Calculated properties

At the DFT (PBE) level, Ti3TaAl8 (Imm2) (remark: doubtful: it includes the strain energy of another functional's geometry) shows an enthalpy of formation of -0.39 eV atom⁻¹.
According to r²SCAN+rVV10, PbHgSe$_2$ (P-6m2, #187) has an enthalpy of formation of -0.19 eV atom⁻¹.